Crystal & Space group & Method & Remark & Result \\
\hline
In$_{5}$GaP$_{6}$ & C2 & PBEsol & - & calculated direct gap E$_{g}$,dir 0.703 eV \\
ordered InP$_{0.25}$Sb$_{0.75}$ & R3m & HSE06 & doubtful: it includes the strain energy of another functional's geometry & formation energy -0.21 eV atom⁻¹ \\